Mo5GeSi4 in P4/mmm | PET-MAD-S 1.6 (machine-learned potential) | elastic tensor component C44: 121.8 GPa | Poisson's ratio (Hill): 0.352 | isotropic aggregate VP: 6.045 km/s | transverse acoustic velocity vT in polycrystalline form: 2.890 km/s | Debye temperature ΘD from the average sound velocity: 401.4 K
tetragonal KRb5SOTe in No. 99 | SevenNet-l3i5 (machine-learned potential) | elastic tensor component C44: 0.65 GPa | Poisson's ratio (Hill): 0.406 | isotropic aggregate VP: 2.435 km/s | transverse acoustic velocity vT in polycrystalline form: 0.967 km/s | Debye temperature ΘD from the average sound velocity: 90.90 K
cubic Mg-Sc-Pd-Ni compound MgScPdNi in No. 216 | HSE06 | elastic tensor component C44: 45.78 GPa | Poisson's ratio (Hill): 0.363 | isotropic aggregate VP: 4.905 km/s | transverse acoustic velocity vT in polycrystalline form: 2.274 km/s | Debye temperature ΘD from the average sound velocity: 302.8 K
tetragonal platinum palladium nickel silicide PtPdNi2Si2 in No. 99 | MACE-MPA-0 (machine-learned potential) | elastic tensor component C44: 49.76 GPa | Poisson's ratio (Hill): 0.382 | isotropic aggregate VP: 4.892 km/s | transverse acoustic velocity vT in polycrystalline form: 2.138 km/s | Debye temperature ΘD from the average sound velocity: 306.9 K
tetragonal YLiOS in No. 129 | PET-MAD-S 1.6+D3(BJ) (machine-learned potential) | elastic tensor component C44: 23.67 GPa | Poisson's ratio (Hill): 0.259 | isotropic aggregate VP: 5.768 km/s | transverse acoustic velocity vT in polycrystalline form: 3.290 km/s | Debye temperature ΘD from the average sound velocity: 437.4 K
trigonal Ti4CSb2P in No. 164 | PET-OMat-S (machine-learned potential) | elastic tensor component C44: 100.8 GPa | Poisson's ratio (Hill): 0.280
rhombohedral barium silver phosphide Ba2AgP in No. 166 | PET-OMAD-S (machine-learned potential) | elastic tensor component C44: 16.44 GPa | Poisson's ratio (Hill): 0.283 | isotropic aggregate VP: 2.888 km/s | transverse acoustic velocity vT in polycrystalline form: 1.589 km/s | Debye temperature ΘD from the average sound velocity: 158.6 K
tetragonal ZnCuAgSiTe4 in No. 82 | PET-OMAD-S (machine-learned potential) | elastic tensor component C44: 27.76 GPa | Poisson's ratio (Hill): 0.331 | isotropic aggregate VP: 3.663 km/s | transverse acoustic velocity vT in polycrystalline form: 1.843 km/s | Debye temperature ΘD from the average sound velocity: 203.4 K